Computed values

Fe3Ti2Zr [P4/mmm, No. 123], Co on the Fe site (next to 6 Fe, 4 Ti and 4 Zr), sublattice concentration 1/12 / HSE06 (remark: doubtful) / total spin moment ms of the cell 12.82 μB
Al2Ga2P3Sb [C2, No. 5], neutral P-on-Al antisite, 32-atom cell, chemical potentials of the pure elements / PET-OMat-S (machine-learned potential) / formation energy 2.38 eV
AuIn3, slab model of the (100) surface, approximately 10 Å thick, with Sn on the outermost In sites / HSE06 / electron work function 4.27 eV
AlCu6Ti [Pmm2, No. 25] / LDA (remark: doubtful: it includes the strain energy of another functional's geometry) / enthalpy of mixing ΔH_mix from the Pmmn end members TiCu3 and AlCu3 25.22 meV/atom
Ag5IrSc6 [Cmmm, No. 65], (010) surface, film thickness 21.4 Å / r²SCAN+D3(BJ)+SOC (remark: doubtful: it includes the strain energy of another functional's geometry) / surface formation energy 1.50 J/m^2
Sc7CBr12 [R3], I substituting for Br (site 3 of 4), 1 in 24 / HSE12s (remark: doubtful: the cells may differ in a second way, such as a distortion that only some of them made, so their differences needn't come from the stated change) / N(E) within ~0.4 eV of EF 0.277 states/eV per atom
Se8Sn3Zr [P2/m, No. 10], As on the Se site (site 1 of 3), sublattice concentration 1/16 / HSE06+D3(BJ) (remark: doubtful: it includes the strain energy of another functional's geometry) / substitutional energy 2.44 eV
Y4ScCu5 [P4/mmm], (110) surface, 9.6 Å film / r2SCAN / N(E) within ~0.2 eV of EF 0.872 states/eV per atom
IrLaSb [P-62m, No. 189] / MACE-MPA-0 (machine-learned potential) / mean atomic volume 23.4 A^3/atom
Si4Sr5 [C2/m, No. 12], (010) surface, film thickness 4.8 Å / r2SCAN / electron work function 2.41 eV
CaCl3Rb [R3c, No. 161], (11-20) surface, film thickness 3.8 Å / r2SCAN / electron affinity (EA) 1.80 eV
AgAu4Mn [P4/mmm, No. 123], Ni on the Mn site, sublattice concentration 1/4 / r2SCAN (remark: not the ground state) / substitutional energy 1.21 eV